TiCu2P2 [P-3m1] / r2SCAN / E_form -0.6 eV atom⁻¹
Ag2PdI6 [C2/m] / HSE06 / calculated direct band gap 1.40 eV
YMgZn2 [Fm-3m] / r2SCAN / electrical resistivity of a square nanowire 8 nm wide at room temperature (r2SCAN) 22.7 μΩ·cm
iodargyrite (silver(I) iodide) / r²SCAN+rVV10 / ρ 5.61 g/cm3 / cohesive energy Ec 2.54 eV atom⁻¹; vs experimental value: density = 5.7 g/cm³ (iodyrite, calculated from X-ray cell); AgI (phase not stated): cohesive energy = 453.23 kJ/mol (enthalpy of atomisation at 298.15 K)
SnGeI4 [Pm] / HSE06+D3 / mean atomic volume 37 Å³ per atom
Mg9Sc2O9N2 [I4/mmm] / GW (G0W0@r²SCAN) / calculated bandgap energy 2.6 eV
KBr2Cl [P4/mmm], gap: HSE06, wavelength: 589, thickness: 500 / r²SCAN+rVV10 with independent particles and HSE06's gap, where absorption reaches 1 per μm (remark: by direct transitions alone, 0.77 eV above the indirect gap) / optical absorption edge taken at α = 1 μm⁻¹ 3.53 eV
ThTe4 [P4/nmm] / rev-vdW-DF2 / ρ 7.73 g/cm3 / energy above the convex hull of competing phases 38 meV/atom / density of states at the Fermi energy 0.47 per eV per atom
Na5Li3Nb8O24 [R3] / r2SCAN / calculated bandgap energy 3.6 eV
KBiP2Se6 [P21] / r²SCAN+rVV10 (remark: without LO-TO splitting) / highest phonon wavenumber at q = 0 (without LO–TO splitting) 513 cm⁻¹
Li11Si6As5Te22 [C2], gap: HSE06, wavelength: 589, thickness: 30 / r²SCAN+rVV10 with independent particles and HSE06's gap, at long wavelengths / index of refraction n(λ → ∞) at the independent-particle level 3.61 / long-wavelength birefringence in the independent-particle approximation 0.426
BaPd2As2 [P4/mmm] / r²SCAN+rVV10 / magnetization M 0.0 Bohr magnetons per atom